## AlGa$_{4}$Zn$_{3}$Sr$_{2}$ (P$\bar{4}$m2)
r2SCAN meta-GGA results
first-neighbor distance r(Zn–Ga): 2.54 Å
first-neighbor distance r(Ga–Al): 2.62 Å
first-neighbor distance r(Sr–Zn): 3.28 Å

## Ge$_{2}$As$_{2}$O$_{7}$ (P$\bar{1}$)
r2SCAN meta-GGA results
first-neighbor distance r(Ge–O): 1.74 Å
first-neighbor distance r(As–O): 1.77 Å

## AuBa$_{2}$Ge (P2$_{1}$/m)
r2SCAN meta-GGA results
first-neighbor distance r(Au–Ge): 2.76 Å
first-neighbor distance r(Ba–Au): 3.31 Å

## Bi$_{3}$Y$_{2}$La$_{3}$ (P6$_{3}$/mcm)
r²SCAN+rVV10 results
first-neighbor distance r(La–Bi): 3.26 Å
nearest-neighbour spacing d(Y–Y): 3.31 Å